Simulation summary

With r2SCAN+rVV10, we obtain for the (001) surface of PbLu2Te4 (P2/m) a valence band maximum below the vacuum level of 4.38 eV.
With r²SCAN, we obtain for a (3 1 0) slab of Ba2Cu2S3 (C2/m, no. 12) a valence band maximum below the vacuum level of 3.48 eV.
Calculations on a (0 0 1) slab of stannite-type Cu2CdGeTe4 with r²SCAN yield a valence band maximum below the vacuum level of 4.81 eV.
Calculations on a (1 1 0) slab of WOI2Br (P42/mnm, no. 136) with r²SCAN yield a valence band maximum below the vacuum level of 6.11 eV.
Calculations on the (100) surface of Cu2HgGeTe2Se2 (C2) with r²SCAN yield a valence band maximum below the vacuum level of 4.84 eV.
Calculations on a (0 1 0) slab of CsGaS2-mC16 with r²SCAN yield a valence band maximum below the vacuum level of 4.91 eV.
With r2SCAN+D4, we obtain for a (0 0 1) slab of HfGeTe3 (Pnma, no. 62) a valence band maximum below the vacuum level of 4.77 eV.
With r2SCAN+U, we obtain for the (010) surface of Gd2Mo3O12 (C2/c) a valence band maximum below the vacuum level of 7.95 eV.
With r²SCAN, we obtain for a (1 -1 1) slab of Rb2Te3O7 (P-1, no. 2) a valence band maximum below the vacuum level of 5.12 eV.
Calculations on a (1 1 0) slab of Li5NbO5 (C2/m, no. 12) with r²SCAN yield a valence band maximum below the vacuum level of 5.11 eV.
Calculations on a (1 0 3) slab of Ba2SrO3 (Immm, no. 71) with r2SCAN+rVV10 yield a valence band maximum below the vacuum level of 3.24 eV.
With r²SCAN, we obtain for a (0 0 1) slab of TmMoO4Cl (C2/m, no. 12) (remark: 4f levels left out) a valence band maximum below the vacuum level of 8.56 eV.
With r²SCAN, we obtain for a (2 1 0) slab of cesium difluorophosphate (Pnma, no. 62) a valence band maximum below the vacuum level of 7.12 eV.
Calculations on a (2 1 0) slab of ordered Mg0.8Zn0.2Se (I-4, no. 82) with r2SCAN+rVV10 yield a valence band maximum below the vacuum level of 6.37 eV.
Calculations on a (1 1 0) slab of double perovskite Ba2NiMoO6 (Fm-3m, no. 225) with r2SCAN+U yield a valence band maximum below the vacuum level of 5.70 eV.
With r²SCAN, we obtain for a (0 1 1) slab of C6Te2F12 (P21/c, no. 14) a valence band maximum below the vacuum level of 6.38 eV.
With r²SCAN, we obtain for a (1 0 0) slab of Zn2WO4 (Imm2, no. 44) a valence band maximum below the vacuum level of 5.25 eV.
Calculations on the (111) surface of cubic Sr2Si (Fm-3m) with r²SCAN yield a valence band maximum below the vacuum level of 2.45 eV.
With r²SCAN, we obtain for a (1 0 2) slab of MgBeS2 (I-42d, no. 122) a valence band maximum below the vacuum level of 6.67 eV.
Calculations on a (2 0 -1) slab of Dy2GeO5 (C2/c, no. 15) with r2SCAN+rVV10 (remark: 4f levels left out) yield a valence band maximum below the vacuum level of 6.64 eV.
Calculations on the (100) surface of Rb6Si10O23 (Amm2) with r²SCAN yield a valence band maximum below the vacuum level of 5.03 eV.
Calculations on a (0 0 1) slab of Ba2CoO3 (Immm, no. 71) with r2SCAN+rVV10 yield a valence band maximum below the vacuum level of 1.74 eV.
Calculations on a (1 1 0) slab of Rb2Te5 (C2/m, no. 12) with r²SCAN yield a valence band maximum below the vacuum level of 3.79 eV.
Calculations on a (2 0 -1) slab of Ga2AlTe3 (C2/m, no. 12) with r²SCAN yield a valence band maximum below the vacuum level of 5.28 eV.
With r²SCAN, we obtain for a (1 0 0) slab of rutile germanium dioxide a valence band maximum below the vacuum level of 8.71 eV.
Calculations on a (11-20) slab of In3PTe3 (R3m, no. 160) with r2SCAN+rVV10 yield a valence band maximum below the vacuum level of 5.71 eV.
With r2SCAN+rVV10, we obtain for a (0 1 0) slab of lithium zinc germanate (Pc, no. 7) a valence band maximum below the vacuum level of 6.47 eV.
With r²SCAN, we obtain for a (1 0 0) slab of In5Se8 (F-43m, no. 216) a valence band maximum below the vacuum level of 5.91 eV.
Calculations on the (101) surface of SrLaCuS3 (Pnma) with r²SCAN yield a valence band maximum below the vacuum level of 4.62 eV.
With r²SCAN, we obtain for a (0 0 1) slab of HgSc2O4 (C2/m, no. 12) a valence band maximum below the vacuum level of 6.68 eV.
Calculations on the (11-20) surface of AgCN (R3m) with r2SCAN+rVV10 yield a valence band maximum below the vacuum level of 6.26 eV.
Calculations on a (0 1 1) slab of tialite (aluminum titanate) with r2SCAN+U yield a valence band maximum below the vacuum level of 7.17 eV.